We ran PW91 on the (010) surface of marcasite-type FeP2 (Pnnm) (14.1 Å film) (remark: doubtful) and found that its electron affinity is 5.17 eV.
When a (001) slab of ScHf4N5 (I4/m) (4.5 Å film) is calculated with DFT-PBE, the calculated band gap is 0.00 eV.
We ran DFT-PBEsol on a (010) slab of Ti2CoPtSi2 (P21/m) (3.7 Å film) and found that its work function is 4.69 eV.
As measured, Ag (Fm-3m) has a shear modulus of 30.3 GPa (293 K, isotropic aggregate), a Young's modulus of 75 GPa (fcc), a C11 of 120 GPa (fcc, single crystal, 298 K), a C12 of 93.4 GPa (single crystal, 293 K), a C44 of 46.1 GPa (fcc, 298 K) and a Poisson's ratio of 0.37 (fcc, 298 K). We ran PET-MAD-S 1.6 (machine-learned potential) on silver (Fm-3m) and found that its shear modulus (Hill average) is 30.06 GPa, its Young's modulus (Hill average) is 80.57 GPa, its elastic constant C11 is 107.1 GPa, its elastic constant C12 is 72.35 GPa, its elastic constant C44 is 43.40 GPa and its Poisson's ratio (Hill average) is 0.340.
When a (001) slab of α-germanium (5.7 Å film, hydrogen-capped) is calculated with r²SCAN+rVV10, the ionization potential is 5.29 eV.
When the (111) surface of Cs2ZrI6 (Fm-3m) (20.0 Å film) is calculated with SCAN, the ionization potential is 5.80 eV.
When PdNiGeSi (Pmn21) is calculated with SevenNet-l3i5 (machine-learned potential), the volume is 14.5 Å³ per atom.
We ran DFT-r2SCAN on Ge(Ga) (site 4 of 5) in Ga5As2Sb3 (R3m) (6.67% Ge) and found that its lattice constant a is 4.228 Å, its lattice constant c is 51.80 Å, its mean distance from the doped site to its 4 nearest neighbours is 2.616 Å and its change in volume per atom is 1.021 %.
When a (100) slab of TiPtSi2 (Pmn21) (8.0 Å film) is calculated with DFT-PBE, the work function is 4.50 eV.
We ran DFT-PBEsol on a (100) slab of Li2AgF6 (P42/mnm) (4.7 Å film) and found that its density of states within about 0.2 eV of the Fermi level is 0.625 states/eV per atom.
As measured, bulk AlN (zinc blende, F-43m) has a band gap of 5.34 eV (indirect). We ran SCAN on a (110) slab of cubic aluminum nitride (F-43m) (9.3 Å film) and found that its calculated band gap is 2.99 eV.
When a (110) slab of ZnCdO2 (P4/mmm) (11.5 Å film) is calculated with PBEsol+D4, the density of states within about 0.2 eV of the Fermi level is 0.041 states/eV per atom.
When TiNbGe2Si2 (C2) is calculated with DFT-PBEsol, the volume is 14.9 Å³ per atom.
When Hf(Bi) in rhombohedral perovskite BiAlO3 (12.5% Hf) is calculated with DFT-r2SCAN, the lattice constant a is 5.343 Å, the lattice constant c is 13.24 Å, the mean distance from the doped site to its 6 nearest neighbours is 2.164 Å and the change in volume per atom is -1.664 %.
When a (110) slab of TaVC2 (P4/mmm) (4.3 Å film) is calculated with DFT-PBEsol, the mean distance to the nearest neighbour is 2.057 Å, the distance between the film's outermost nuclei is 2.181 Å and the shortest distance between two atoms is 2.009 Å.
When neutral v(Zn) in MnZnS2 (Cm) (32-atom cell) is calculated with DFT-PBE, the mean outward shift of the defect site's first shell of neighbours is 0.036 Å and the largest shift of a host atom is 0.121 Å.